Computed values

Within DFT-PBEsol, Ir-site Pt (Pt_Ir) (next to 8 Ir and 4 Ni) in Ir3 Ni4 (I4/mmm) (1 in every 15 substituted) is found to have an electronic density of states near the Fermi level (within about 0.4 eV) of 1.560 states/eV per atom.
Within DFT (LDA), Hf-site W (W_Hf) in Ca2 Hf1 Ir3 (P6₃/mmc) (16.7% W substitution) is found to have an electronic density of states near the Fermi level (within about 0.4 eV) of 0.639 states/eV per atom.
Al-site Ge (Ge_Al) (site 1 of 3) in Al3 Ga4 In1 Se8 (P3m1) (1 in every 12 substituted) was studied in rVV10 (remark: doubtful: the moment doesn't fit the electron count, so bands are partly filled on this k-mesh), where its total magnetic moment per cell equals 0.556 μB and its largest atomic spin magnetic moment equals 0.095 μB.
Mo1 Rh4 (I4/m) was studied in DFT-PBEsol, where its formation energy per atom equals -0.15 eV per atom.
Within DFT-r2SCAN, a neutral Sn-on-Se antisite in a sheet of InSnSe3 (30-atom cell) is found to have a computed largest spacing between adjacent energy levels near the Fermi level of 0.965 eV and a computed HOMO-LUMO gap of 0.965 eV.
Within DFT-PBEsol, Hg1 Mg1 Se1 Te3 Zn2 (Pm) is found to have a crystal density of 5.812 g/cm^3, an avg. NN distance r_NN of 2.584 Å, an a-axis lattice constant of 6.147 Å, a unit cell dimension b of 4.364 Å, a c-axis lattice parameter of 8.705 Å and a β (conventional cell) of 90.00 degrees.
Within DFT-PBEsol, Ir3 Mn1(112̄0) surface (P6̄m2) (t_film = 5.4 Å) (remark: doubtful) is found to have a γ_surf of 3.45 J/m2.
Within DFT-r2SCAN, TaNbSi2P2 (P4mm) is found to have an a-axis lattice constant of 3.426 Å and a c-axis lattice parameter of 7.734 Å.